Computed values

r²SCAN ΔSCF on r²SCAN+rVV10 geometries run on amorphous HfO2 with a surface fluorine density of 6.7 nm⁻², Cl atom (bonded to Cl) of intact adsorbed Cl2, coverage 0.84 per nm² (remark: not checked against measurements; one small patch, and a learned potential made the glass; the surface is metastable, as it has a lower form) finished: initial-state part of the Cl 2p3/2 shift (relative to Cl bonded to Cl in gaseous Cl2) = 1.07 eV
r²SCAN ΔSCF on r²SCAN+rVV10 geometries run on H-covered Si(100)-p(2×1) with all dimers doubly occupied (one H per dimer Si), Cl atom (in Cl4HMo; bonded to Mo; 5.1 Å above the adsorbate-free surface's top heavy atom) of reacted MoOCl4 (split into Cl4Mo (on H) and O (on Si)), coverage 0.85 per nm² (remark: not checked against measurements; other products may be lower) finished: initial-state part of the Cl 2p3/2 shift (relative to Cl bonded to Mo in gaseous MoOCl4) = -1.20 eV
r²SCAN ΔSCF on r²SCAN+rVV10 geometries run on O-terminated TiN(111) (1 ML of O on the sites of the next N layer, with H on one third of the O atoms), Cl atom (in Cl5Si2; bonded to Si; one of 5 alike) of the adsorbed product of the step O-H* + Si2Cl6 → O-Si(SiCl3)Cl2* + HCl (SiCl3 = trichlorosilyl), coverage 1.08 per nm² (remark: not checked against measurements; an idealized termination; the product may have lower forms) finished: initial-state part of the Cl 2p3/2 shift (relative to Cl bonded to Si in gaseous Si2Cl6, after adding the adsorbate-free surface's work function) = -1.15 eV
r²SCAN ΔSCF on r²SCAN+rVV10 geometries run on amorphous Al2O3 with 7.2 F per nm², Cl atom (bonded to Cl, and to Al of the surface) of intact adsorbed Cl2, coverage 0.90 per nm² (remark: not checked against measurements; one small patch, and a learned potential made the glass; the surface is metastable, as it has a lower form) finished: initial-state part of the Cl 2p3/2 shift (relative to Cl bonded to Cl in gaseous Cl2) = 1.50 eV